Simulation summary

- In2GaP2As (I-4m2), neutral Li interstitial, 30-atom cell: r2SCAN meta-GGA largest shift of a host atom 0.112 Å
- V12MoW (P-1): PBEsol+DMFT largest lasting moment of a d shell in the paramagnet 0.309 μB, largest instantaneous moment of a d shell 1.910 μB, mass enhancement of the quasiparticles 1.317
- C2NiPu (Amm2, #38), (0 1 0) surface, d_slab = 4.5 Å: rVV10 net magnetic moment 1.37 μB per atom
- In3S4 (P-1, #2), neutral B at an interstitial site, 35-atom host supercell, In-rich regime: HSE06 hybrid DFT (remark: doubtful: it includes the strain energy of another functional's geometry) formation energy 1.40 eV
- TiNbV (P4/nmm), (110) surface, 6.7 Å film: HSE12s computed band gap 0.00 eV
- Pb4Se2SnTe3 (Imm2, #44): PET-OMat-S (machine-learned potential) formation energy -0.44 eV per atom
- Ag3AsCa3Sb2 (P-62m, #189), (10-10) surface, d_slab = 12.7 Å: SCAN+rVV10 surface energy 0.99 J/m²
- BaRh2Zn (R3m, #160), (11-20) surface, d_slab = 4.4 Å: HISS+SOC ionization potential 3.86 eV